1. Cr2Ir5Au (space group I4/mmm, tetragonal): DFT-LDA (remark: doubtful: it includes the strain energy of another functional's geometry) mixing energy relative to CrIr3 and CrAu3 in the Pm-3m structure 151.5 meV/atom
2. CrIrAu2 (space group P4/mmm, tetragonal): WC (remark: doubtful: it includes the strain energy of another functional's geometry) mixing energy relative to CrIr3 and CrAu3 in the Pm-3m structure 232.8 meV/atom